Computed values

a-InGaZnO₄ at a low density of 4.75 g/cm³, Ga atom (neighbours O at 1.81, 1.81 and 1.89 Å; nearest metal Ga at 2.94 Å; 1.81 Å from the defect) with the most spin in its sphere at an O vacancy (charge +1; the missing O was bonded to 1 In and 2 Ga; nearest metals In at 1.8 Å, Ga at 1.8 Å, Ga at 2.8 Å, Ga at 3.2 Å and Zn at 3.6 Å) / DFT-r2SCAN (remark: a learned potential made the glass; this form is never the stable one in HSE06) / s-orbital spin population in the atom's PAW sphere: 0.064 electrons / spin-up minus spin-down p occupancy of the atom's PAW sphere: 0.087 electrons / l = 2 spin population in the atom's PAW augmentation sphere: 0.011 electrons
amorphous ternary oxide containing gallium and zinc in a mole ratio of 5 to 1, Ga atom (neighbours O at 1.81, 1.84, 1.85 and 1.86 Å; nearest metal Ga at 2.82 Å; 2.36 Å from the defect) at an O vacancy holding two H (charge +1; as two H on metals; the missing O was bonded to 2 Ga and 2 Zn; nearest metals Ga at 2.0 Å, Zn at 2.0 Å, Zn at 2.3 Å, Ga at 2.4 Å and Ga at 3.3 Å) / HSE06 on r2SCAN geometries (remark: a learned potential made the glass; this form is never the stable one in HSE06) / s-orbital spin population in the atom's PAW sphere: -0.001 electrons / spin-up minus spin-down p occupancy of the atom's PAW sphere: -0.001 electrons / l = 2 spin population in the atom's PAW augmentation sphere: 0.002 electrons
amorphous ternary oxide containing gallium and zinc in a mole ratio of 2 to 1, Zn atom (neighbours O at 1.94, 1.99, 2.02 and 2.02 Å; nearest metal Zn at 2.89 Å; 4.64 Å from the defect) at an O vacancy (charge +1; the missing O was bonded to 2 Ga and 1 Zn; nearest metals Ga at 1.5 Å, Zn at 2.3 Å, Ga at 2.4 Å, Ga at 3.0 Å and Ga at 3.1 Å) / LAK on r2SCAN geometries (remark: a learned potential made the glass; this form is never the stable one in HSE06) / s-orbital spin population in the atom's PAW sphere: 0.003 electrons / spin-up minus spin-down p occupancy of the atom's PAW sphere: 0.002 electrons / l = 2 spin population in the atom's PAW augmentation sphere: 0.002 electrons
amorphous mixed oxide of indium, gallium and zinc in the atomic proportions 1:1:4, Zn atom (neighbours O at 1.90, 1.91 and 1.98 Å; nearest metal Zn at 2.86 Å; 2.0 Å from the defect) at an O vacancy (charge +1; the missing O was bonded to 4 Zn; nearest metals Zn at 1.8 Å, Zn at 1.9 Å, Zn at 2.0 Å, Zn at 2.3 Å and Ga at 3.5 Å) / DFT-r2SCAN (remark: a learned potential made the glass; this form is never the stable one in HSE06) / s-orbital spin population in the atom's PAW sphere: 0.006 electrons / spin-up minus spin-down p occupancy of the atom's PAW sphere: 0.023 electrons / l = 2 spin population in the atom's PAW augmentation sphere: 0.014 electrons
amorphous mixed oxide of indium, gallium and zinc in the atomic proportions 3:1:2, In atom (neighbours O at 2.02, 2.05, 2.14, 2.25, 2.43 and 2.46 Å; nearest metal Ga at 3.09 Å; 3.33 Å from the defect) at interstitial H (charge 0; as H on metal; nearest metals Zn at 1.7 Å, Zn at 1.9 Å, Zn at 2.7 Å, In at 3.0 Å and Zn at 3.1 Å) / DFT-r2SCAN (remark: a learned potential made the glass; the structure isn't a minimum in HSE06; this form is never the stable one in HSE06) / s-orbital spin population in the atom's PAW sphere: -0.001 electrons / spin-up minus spin-down p occupancy of the atom's PAW sphere: -0.001 electrons / l = 2 spin population in the atom's PAW augmentation sphere: 0.000 electrons
amorphous ternary oxide containing gallium and zinc in a mole ratio of 1 to 1, Ga atom (neighbours O at 1.85, 1.85 and 1.85 Å; nearest metal Ga at 2.80 Å; 1.7 Å from the defect) with the most spin in its sphere at an O vacancy (charge +1; the missing O was bonded to 2 Ga and 2 Zn; nearest metals Ga at 1.7 Å, Zn at 2.0 Å, Ga at 2.5 Å, Zn at 2.7 Å and Zn at 2.9 Å) / DFT-r2SCAN (remark: a learned potential made the glass; this form is never the stable one in HSE06) / s-orbital spin population in the atom's PAW sphere: 0.097 electrons / spin-up minus spin-down p occupancy of the atom's PAW sphere: 0.106 electrons / l = 2 spin population in the atom's PAW augmentation sphere: 0.006 electrons
amorphous ternary oxide containing gallium and zinc in a mole ratio of 1 to 2, Zn atom (neighbours O at 1.87, 1.94 and 1.95 Å; nearest metal Zn at 2.98 Å; 2.09 Å from the defect) at an O vacancy (charge +1; the missing O was bonded to 1 Ga and 3 Zn; nearest metals Ga at 2.0 Å, Zn at 2.1 Å, Zn at 2.3 Å, Zn at 2.4 Å and Zn at 3.5 Å) / DFT-r2SCAN (remark: a learned potential made the glass; this form is never the stable one in HSE06) / s-orbital spin population in the atom's PAW sphere: 0.009 electrons / spin-up minus spin-down p occupancy of the atom's PAW sphere: 0.014 electrons / l = 2 spin population in the atom's PAW augmentation sphere: 0.011 electrons
Ga₂O₃ with an amorphous structure, H atom (neighbours Ga at 1.77 Å (which has 4 O); nearest O at 1.86 and 2.54 Å) at interstitial H (charge 0; as H on metal; nearest metals Ga at 1.8 Å, Ga at 2.3 Å, Ga at 2.7 Å, Ga at 3.0 Å and Ga at 3.0 Å) / HSE06 on r2SCAN geometries (remark: a learned potential made the glass; this form is never the stable one in HSE06) / s-orbital spin population in the atom's PAW sphere: 0.232 electrons
amorphous ternary oxide containing indium and zinc in a mole ratio of 1 to 3, In atom (neighbours O at 2.06, 2.10, 2.12, 2.21 and 2.27 Å; nearest metal Zn at 3.09 Å; 4.78 Å from the defect) at an O vacancy (charge +1; the missing O was bonded to 1 In and 3 Zn; nearest metals In at 1.9 Å, Zn at 2.2 Å, Zn at 2.5 Å, Zn at 2.5 Å and In at 3.3 Å) / HSE06 on r2SCAN geometries (remark: a learned potential made the glass; it may ionize in a larger cell; this form is never the stable one in HSE06) / s-orbital spin population in the atom's PAW sphere: 0.008 electrons / spin-up minus spin-down p occupancy of the atom's PAW sphere: 0.002 electrons / l = 2 spin population in the atom's PAW augmentation sphere: 0.000 electrons
amorphous In-Ga-Zn oxide (In:Ga:Zn = 5:1:6), Zn atom (neighbours O at 1.87, 1.91, 1.94 and 2.07 Å; H at 1.76 Å; nearest metal Zn at 2.79 Å; 1.76 Å from the defect) at interstitial H (charge 0; as H on metal; nearest metals Zn at 1.6 Å, Zn at 1.8 Å, Zn at 2.4 Å, Zn at 3.2 Å and Zn at 3.3 Å) / DFT-r2SCAN (remark: a learned potential made the glass; the structure isn't a minimum in HSE06; this form is never the stable one in HSE06) / s-orbital spin population in the atom's PAW sphere: -0.013 electrons / spin-up minus spin-down p occupancy of the atom's PAW sphere: -0.014 electrons / l = 2 spin population in the atom's PAW augmentation sphere: 0.139 electrons
amorphous In-Ga-Zn oxide (In:Ga:Zn = 2:3:1), In atom (neighbours O at 2.09, 2.12, 2.19 and 2.39 Å; nearest metal Zn at 2.77 Å; 1.88 Å from the defect) with the most spin in its sphere at an O vacancy (charge +1; the missing O was bonded to 2 In, 1 Ga and 1 Zn; nearest metals Zn at 1.6 Å, In at 1.9 Å, In at 2.4 Å, Ga at 2.6 Å and Ga at 3.7 Å) / LAK on r2SCAN geometries (remark: a learned potential made the glass; it may ionize in a larger cell; this form is never the stable one in HSE06) / s-orbital spin population in the atom's PAW sphere: 0.184 electrons / spin-up minus spin-down p occupancy of the atom's PAW sphere: 0.087 electrons / l = 2 spin population in the atom's PAW augmentation sphere: -0.002 electrons
amorphous ternary oxide containing indium and zinc in a mole ratio of 1 to 1, O atom (neighbours In at 2.11 Å (which has 4 O), In at 2.17 Å (5 O), In at 2.21 Å (6 O), In at 2.53 Å (4 O); 3.21 Å from the defect) at an O vacancy (charge +1; the missing O was bonded to 3 In and 1 Zn; nearest metals In at 2.1 Å, In at 2.5 Å, Zn at 2.6 Å, In at 2.9 Å and Zn at 3.4 Å) / DFT-r2SCAN (remark: a learned potential made the glass; it may ionize in a larger cell; this form is never the stable one in HSE06) / s-orbital spin population in the atom's PAW sphere: 0.011 electrons / spin-up minus spin-down p occupancy of the atom's PAW sphere: 0.056 electrons
amorphous mixed oxide of indium, gallium and zinc in the atomic proportions 2:1:2, In atom (neighbours O at 2.03, 2.03, 2.15 and 2.24 Å; nearest metal Zn at 3.01 Å; 2.07 Å from the defect) at an O vacancy (charge +1; the missing O was bonded to 1 In, 1 Ga and 1 Zn; nearest metals Ga at 1.7 Å, Zn at 2.0 Å, In at 2.1 Å, In at 3.3 Å and Zn at 3.4 Å) / LAK on r2SCAN geometries (remark: a learned potential made the glass; the structure isn't a minimum in HSE06; this form is never the stable one in HSE06) / s-orbital spin population in the atom's PAW sphere: 0.004 electrons / spin-up minus spin-down p occupancy of the atom's PAW sphere: 0.019 electrons / l = 2 spin population in the atom's PAW augmentation sphere: 0.011 electrons
amorphous mixed oxide of indium, gallium and zinc in the atomic proportions 1:3:2, In atom (neighbours O at 2.05, 2.14, 2.18, 2.18, 2.25 and 2.51 Å; nearest metal Ga at 2.93 Å; 5.22 Å from the defect) at an O vacancy holding one H (charge 0; as H on metal; the missing O was bonded to 3 Ga; nearest metals Ga at 1.9 Å, Ga at 1.9 Å, Ga at 2.0 Å, Ga at 3.3 Å and Ga at 3.3 Å) / DFT-r2SCAN (remark: a learned potential made the glass; it may ionize in a larger cell; this form is never the stable one in HSE06) / s-orbital spin population in the atom's PAW sphere: 0.010 electrons / spin-up minus spin-down p occupancy of the atom's PAW sphere: 0.003 electrons / l = 2 spin population in the atom's PAW augmentation sphere: 0.001 electrons
amorphous ternary oxide containing indium and gallium in a mole ratio of 1 to 2, In atom (neighbours O at 1.99, 2.04 and 2.10 Å; nearest metal Ga at 2.82 Å; 2.17 Å from the defect) with the most spin in its sphere at an O vacancy (charge +1; the missing O was bonded to 1 In and 2 Ga; nearest metals Ga at 1.5 Å, Ga at 2.1 Å, In at 2.2 Å, Ga at 3.4 Å and Ga at 3.4 Å) / HSE06 on r2SCAN geometries (remark: a learned potential made the glass; this form is never the stable one in HSE06) / s-orbital spin population in the atom's PAW sphere: 0.067 electrons / spin-up minus spin-down p occupancy of the atom's PAW sphere: 0.093 electrons / l = 2 spin population in the atom's PAW augmentation sphere: 0.010 electrons
amorphous mixed oxide of indium, gallium and zinc in the atomic proportions 1:1:2, In atom (neighbours O at 2.07, 2.08, 2.14 and 2.15 Å; nearest metal In at 3.00 Å; 2.8 Å from the defect) at an O vacancy holding one H (charge 0; as H on metal; the missing O was bonded to 3 In and 1 Zn; nearest metals Zn at 1.9 Å, In at 2.2 Å, In at 2.8 Å, In at 3.4 Å and Zn at 3.8 Å) / HSE06 on r2SCAN geometries (remark: a learned potential made the glass; this form is never the stable one in HSE06) / s-orbital spin population in the atom's PAW sphere: 0.011 electrons / spin-up minus spin-down p occupancy of the atom's PAW sphere: 0.022 electrons / l = 2 spin population in the atom's PAW augmentation sphere: 0.010 electrons